DFT-HSE06 predicts that a free-standing 2D crystal of SnWS3Se (remark: doubtful: this k-mesh is coarse for a metal) has an E_vac − EF of 5.96 eV. DFT (LDA) gives a (11-20)-oriented VZrC2 surface (R-3m) (thickness t = 9.3 Å) an E_vac − EF of 3.74 eV.